Calculated properties

| compound | symmetry | system | functional | remark | interatomic distance of the most elongated Ga-O neighbor pair at 12% strain in compression [Å] | interatomic distance of the most elongated Ga-O neighbor pair at 14% strain in compression [Å] | interatomic distance of the most elongated Ga-O neighbor pair at 16% strain in compression [Å] | interatomic distance of the most elongated Ga-O neighbor pair at 18% strain in compression [Å] | interatomic distance of the most elongated Ga-O neighbor pair at 20% strain in compression [Å] | interatomic distance of the most elongated Ga-O neighbor pair at 22% strain in compression [Å] |
|---|---|---|---|---|---|---|---|---|---|---|
| Ga₂O₃ | C2/m, no. 12 | β-gallia-type structure, axes b < c < a, β = 104°, in compression along [010], other stresses relaxed | DFT (r2SCAN) | past the first instability in r2SCAN | 2.152 | 2.170 | 2.201 | 2.231 | 2.265 | 2.285 |